DFT results

Task: estimate the GW (G0W0@r2SCAN) result for BeAl₂S₄ in I4̄.
Answer: calculated band gap 4.79 eV

Q: What does r2SCAN+rVV10 give for La₂PdSb₂ in P4̄m2?
A: The density is 7.00 g/cm³, the cohesive energy is 5.02 eV/atom and the states at Fermi level is 0.124 per eV per atom.

Q: What does r2SCAN give for Ti5CoGa4 in P4/mmm?
A: The net magnetic moment is 0.10 μB per atom.

Q: What does PBEsol give for K₂Nb₂Si₃O₁₂ in P2₁3 (remark: without LO-TO splitting)?
A: The highest zone-center phonon frequency is 1105 cm⁻¹.